rev-vdW-DF2 gives the band of the bend of OH bonded to Al and Hf (one mode per cell) at the reacting site after the step Hf-O-H* + AlMe3 → Hf-O-AlMe2* + CH4 (earlier: HfCl4 binds at O-H and loses Cl as HCl, then H2O replaces the grafted group's Cl with OH, releasing HCl (three times)) on α-cristobalite SiO2(101) surface with 4.9 single silanol groups per nm² (simulation cell of 1.6 nm²) (remark: not checked against measurements; the product may have lower forms) an IR intensity per cell with the field normal to the surface of 110 km/mol.